First-principles data

Calculations on an ordered monolayer of the thiol C8H18S (R-SH → RS* + ½ H2, R = octyl) on adsorbate-free Cu(111) surface (grafting density 3.64 molecules/nm², 1 per simulation cell) with BEEF-vdW on rev-vdW-DF2 geometries (remark: not checked against measurements) yield a work function of the unfunctionalized surface of 4.99 eV.